1. rhombohedral Cd3S2Se (space group No. 160): DFT-PBEsol bulk modulus 58 GPa
2. trigonal TaLiO2 (space group No. 156), P3m1 atomic arrangement with 25% mixed pairs: MACE-MPA-0 (machine-learned potential) energy relative to the P63/mmc order 484.5 meV/atom
3. CdSe (space group R-3m): HSE06+D3 calculated band gap 1.64 eV [experiment: CdSe (phase not stated): band gap = 1.7 eV (n-type electrode)]
4. monoclinic Mg2Sr3Sb4 (space group No. 12): DFT-r2SCAN energy of formation -1.00 eV per atom
5. Ba4AgP (space group P2/m): DFT-r2SCAN mean distance from the Ag site to its 6 nearest neighbours 3.366 Å
6. monoclinic Pd6PtCoSi8 (space group No. 6), at the lattice parameters of CoPtNi6Si8: AM05 density of states within about 0.4 eV of the Fermi level 0.209 states/eV per atom
7. monoclinic Pb2Cd3Se3TeS (space group No. 8): PET-OMat-S (machine-learned potential) shear modulus (Hill average) 3.57 GPa, Young's modulus (Hill average) 10.33 GPa, Poisson's ratio (Hill average) 0.445, longitudinal speed of sound in a polycrystal 2.547 km/s, transverse speed of sound in a polycrystal 0.801 km/s, elastic Debye temperature 83.64 K
8. CrCu5P (space group P4/mmm): DFT-r2SCAN (remark: not the ground state; doubtful: it includes the strain energy of another functional's geometry) energy of formation 0.12 eV per atom
9. InGa6N7 (space group R3m), -1.5% uniaxial strain along [1-100]: DFT-PBEsol volume 11.8 Å³ per atom
10. rhombohedral Sn5Se6 (space group No. 166), ε_biax = -1% in the (0001) plane: r²SCAN+rVV10 volume 26.4 Å³ per atom
11. ZrCo5 (space group P6/mmm): WC (remark: doubtful: it includes the strain energy of another functional's geometry) energy relative to the F-43m structure 37.47 meV/atom
12. monoclinic PtHfCa4O8 (space group No. 10), ε_biax = -4.5% in the (010) plane: v2-sregTM median energy of the optical transitions 7.615 eV
13. As5P, sheet, strained +3% along both in-plane axes: DFT-HSE06 calculated smallest direct gap 0.937 eV
14. Y3Rh2LiIn3 (space group P-62m): PET-OMAD-S (machine-learned potential) energy of formation -0.67 eV per atom
15. cubic GdZn2 (space group No. 227): DFT (LDA) net moment 0.00 μB per atom
16. HgZn4SeTe4 (space group Cm): MACE-MPA-0 (machine-learned potential) energy of formation -0.46 eV per atom